Simulation summary

Formula  Space group  Theory  Real part of the relative permittivity at 633 nm  Im(ε) at 633 nm
CaYZnAl  P4mm  DFT (r2SCAN)  2.5  20
Hf$_{3}$Cu$_{2}$Al$_{4}$  C2/m  DFT (r2SCAN)  2.8  18